[r²SCAN+rVV10] BaTiO₃–CaTiO₃ perovskite superlattice with (111) orientation, 2 and 2 cation planes in turn, stress-free, space group R3 (remark: not checked against measurements): mean bond distance around Ba = 2.788 Å, minimum Ba bond distance d_min = 2.685 Å, effective CN of Ba atoms = 11.6, maximum barium offset with respect to its site in the ideal structure = 0.09 Å, mean bond distance around Ca = 2.578 Å, minimum Ca bond distance d_min = 2.456 Å